First-principles data

formula	symmetry	method	result
hexagonal Ta3SnB2	P6_3/mmc	r²SCAN	resistivity times mean free path along worst axis 30.0 ×10⁻¹⁶ Ω m²
monoclinic PdRh2Te6	C2/m	r2SCAN+rVV10	resistivity times mean free path along worst axis 37.0 ×10⁻¹⁶ Ω m²
double hexagonal close-packed Ce	P6_3/mmc	r²SCAN	resistivity times mean free path along worst axis 9.70 ×10⁻¹⁶ Ω m²
hexagonal YSc3	P-6m2	r²SCAN	resistivity times mean free path along worst axis 23.1 ×10⁻¹⁶ Ω m²; spin polarisation of current 30 %
tetragonal YCo2SiP	I4mm	r²SCAN	resistivity times mean free path along worst axis 16.1 ×10⁻¹⁶ Ω m²; spin polarisation of current 18 %
orthorhombic Ni2InSn2	Pmmn	r²SCAN	resistivity times mean free path along worst axis 29.6 ×10⁻¹⁶ Ω m²
rhombohedral HgIn4SnS8	R3m	r²SCAN	resistivity times mean free path along worst axis 67.2 ×10⁻¹⁶ Ω m²
hexagonal SrIn5	P6/mmm	r²SCAN	resistivity times mean free path along worst axis 20.5 ×10⁻¹⁶ Ω m²
orthorhombic Ag2SF	Imma	r²SCAN	resistivity times mean free path along worst axis 56.5 ×10⁻¹⁶ Ω m²
orthorhombic La2YNi	Cmcm	r²SCAN	resistivity times mean free path along worst axis 46.3 ×10⁻¹⁶ Ω m²; spin polarisation of current -1 %
monoclinic Sr2UNpN6	C2/m	r²SCAN	resistivity times mean free path along worst axis 31.3 ×10⁻¹⁶ Ω m²
hexagonal LiCd3	P6_3/mmc	r²SCAN	resistivity times mean free path along worst axis 12.7 ×10⁻¹⁶ Ω m²